Simulation summary

Crystal	Symmetry	Theory	Peak directionally averaged thermoelectric power factor for electrons, predicted by a model fit to full matrix elements [μW/(cm K²)]
Al4CON2	I-42m	a model fitted to full electron-phonon transport (PBEsol, on bands fitted to HSE06's)	13